Calculated properties

According to r2SCAN, Zn₂CuBa (R3̄m) (remark: without LO-TO splitting) has a top zone-centre optical mode of 190 cm^-1.
Experimentally, ZnS (cubic, F-43m) has a thermal conductivity of 27 W/(m K) (single crystal, undoped). Experimentally, ZnS (phase not stated) at ambient pressure has a thermal conductivity of 27 W/(m K) (grade ZnS(m)). Experimentally, ZnS (wurtzite, P63mc) at ambient pressure has a thermal conductivity of 27 W/(m K) (in the basal plane). At the PBEsol level, hexagonal ZnS (6 GPa) shows a lowest zone-center optical phonon frequency (negative if imaginary) of 61.74 cm^-1, an average κL at 300 K of 39.75 W/mK, a lattice contribution to the thermal conductivity normal to the c axis at 300 K of 40.27 W/mK, a c-axis component of the lattice thermal conductivity tensor at 300 K of 38.70 W/mK and a directionally averaged lattice thermal conductivity at 300 K without isotope scattering of 46.22 W/mK.
At the PBEsol level, Ga2B2AsP3 (Pm) shows a compression modulus of 110 GPa.
According to r2SCAN, IrKS₂ (R3̄m) has a density ρ of 5.126 g/cc, an average nearest-neighbor distance of 2.544 Å, a cell length a of 3.676 Å, a c-axis lattice parameter of 24.53 Å and a ⟨dNN⟩ (K site, 2-fold coordination) of 2.952 Å.
According to rMS-RPBEl, HfSb₂ (P4/nmm) has a calculated VBM–CBM gap of 0.00 eV.
According to r2SCAN, Co₃Si (P6₃/mmc) (ε = +2.4% along [0001], all other strain components zero) has a density of electronic states g(E) within roughly 0.2 eV on either side of the Fermi level of 0.933 states/eV per atom, an energy difference ΔE with respect to the unstrained lattice of 9.274 meV per atom and a uniaxial stress (+ tensile, − compressive) of 11.71 GPa.
According to WC, Ga₂Ru₃Mn (P3̄m1) (constrained to the MnNi₃Ga₂ lattice) has a magnetization M of 0.39 Bohr magnetons per atom.
According to r2SCAN, YLa₂Mg (P4mm) (+1.6% (001) biaxial strain) has a calculated VBM–CBM gap of 0.00 eV.